Compound, Symmetry, Theory, Remark, Mean Zr-site bond distance (CN = 6) [Å]
Zr4S3Se4Te, Cm, r2SCAN+D3(BJ), -, 2.689
TaZrSe4, P2/m, r2SCAN+D3(BJ), -, 2.675
ordered Hf0.5Zr0.5O2, C2/m, DFT (PBEsol), -, 2.089
Pb2ZrTiO6 (lead zirconate titanate 50/50), P4/mmm, DFT (PBE), doubtful, 2.078
TaZrS4, P2/m, PBE+D3(BJ), -, 2.544
ZrTiSe3Te, P21/m, rev-vdW-DF2, -, 2.776
HfZr5C3N3, Cm, r2SCAN meta-GGA, -, 2.321
Cr2HfZrN4, P2/m, DFT (PBE), -, 2.241